Simulation summary

clean (111) surface of copper in comparison with amorphous TiO2 bearing 4.1 OH per square nanometer, initial uptake of HfCl4 after the inhibitor trimethoxy(propyl)silane (100 Pa; a layer with a one-molecule gap in each cell wherever it stays), at 10 Pa precursor / transition-state theory on optB88-vdW//r2SCAN+rVV10 (no better than guessing on published processes) (remark: r2SCAN+rVV10 missed its lab check on sticking probabilities; first steps on ideal surfaces, not a film's selectivity; one patch of a glass that a learned potential made; the limits are for a further step that takes 1 s or no time; this approach missed its lab check on selectivity; uptake on TiO2 may be too high) / lower limit of log10 of the uptake rate on Cu(111) over that on TiO2 (150 °C) -8.1 / lower limit of log10 of the uptake rate on Cu(111) over that on TiO2 (250 °C) -9.6 / lower limit of log10 of the uptake rate on Cu(111) over that on TiO2 (350 °C) -10.6 / upper limit of log10 of the uptake rate on Cu(111) over that on TiO2 (150 °C) 0.0 / upper limit of log10 of the uptake rate on Cu(111) over that on TiO2 (250 °C) 0.0 / upper limit of log10 of the uptake rate on Cu(111) over that on TiO2 (350 °C) 0.0